## orthorhombic Ca2PbSnO6 (Pmm2, orthorhombic), on the lattice of Ca2TiSnO6
WC results
electron effective mass: 0.21 m₀

## triclinic H12CuSnN2O6 (P-1, triclinic), -1.5% biaxial strain in the (100) plane
MS2 results
remark: doubtful
electron effective mass: 3.79 m₀

## trigonal Mo4SeTe7 (P3m1, trigonal)
DFT (PBEsol) results
remark: doubtful
electron effective mass: 0.81 m₀

## zinc-blende SiGe (F-43m), +2% uniaxial strain along [111]
optB86b-vdW results
remark: doubtful: the k-points may have missed a band edge, or a crossing of bands
electron effective mass: 0.28 m₀

## double perovskite Ca2TiSiO6, +4.5% biaxial strain in the (001) plane
DFT (PBEsol) results
electron effective mass: 1.08 m₀

## δ-H3AlO3, -1% biaxial strain in the (001) plane
DFT (PBE) results
electron effective mass: 0.42 m₀

## MoSeTe, two-dimensional (2D) nanosheet
DFT (PBE) results
electron effective mass: 0.61 m₀

## cubic InAl3As4 (P-43m, cubic), +2.25% uniaxial strain along [001], other dimensions held
DFT (PBE) results
electron effective mass: 0.07 m₀

## rhombohedral ScAlO3 (scandium aluminate) (R3c, rhombohedral)
WC results
remark: doubtful
electron effective mass: 2.73 m₀

## trigonal Cu2InGaO4 (P-3m1, trigonal)
r2SCAN+D3(BJ) results
electron effective mass: 0.49 m₀

## hexagonal CdSnS2 (P-6m2, hexagonal)
r2SCAN+rVV10 results
electron effective mass: 0.25 m₀

## rhombohedral BaPbOS (R3m, rhombohedral), +2% uniaxial strain along [0001]
DFT (PBE) results
electron effective mass: 0.29 m₀

## tetragonal NaLiAsPN4 (I-4, tetragonal), -0.75% uniaxial strain along [001]
DFT (PBEsol) results
electron effective mass: 0.52 m₀

## K2PbSnBr6 (P4/mmm), on the lattice of K2PbSnI6
DFT (PBE) results
electron effective mass: 0.29 m₀

## cubic barium titanate, -0.5% uniaxial strain along [110]
DFT (PBEsol) results
electron effective mass: 0.57 m₀
measured: unstrained BaTiO3 (P4mm): electron mass = 6.5 m_e

## monoclinic PbCd3S2Se2 (Cm, monoclinic), +2% biaxial strain in the (100) plane, other dimensions held
DFT (PBEsol) results
electron effective mass: 0.26 m₀

## rhombohedral Hf3Si3N8 (R3, rhombohedral)
r2SCAN meta-GGA results
electron effective mass: 0.91 m₀

## monoclinic Sb4S3Se3 (P2/m, monoclinic)
r2SCAN+D3(BJ) results
electron effective mass: 0.19 m₀

## tetragonal In2GaP3 (I-4m2, tetragonal), -3% biaxial strain in the (110) plane
WC results
electron effective mass: 0.08 m₀

## SnSi4C5 (R3m)
LAK results
electron effective mass: 0.40 m₀

## double perovskite LiLa2RuO6, -0.75% biaxial strain in the (010) plane
DFT (PBE) results
electron effective mass: 1.54 m₀

## trigonal TiO2 (titanium dioxide) (P3221, trigonal), +2.4% biaxial strain in the (0001) plane
GFN1-xTB (tight binding) results
electron effective mass: 2.06 m₀
measured: unstrained TiO2 (anatase, I41/amd): electron mass = 1 m_e (smallest effective mass, slightly oxygen-deficient)

## monoclinic Sn3Si2GeO12 (P2, monoclinic), at 5 GPa
DFT (PBE) results
electron effective mass: 0.37 m₀

## tetragonal LaTeCl (P4/nmm, tetragonal), -3.6% uniaxial strain along [110]
AM05 results
electron effective mass: 0.39 m₀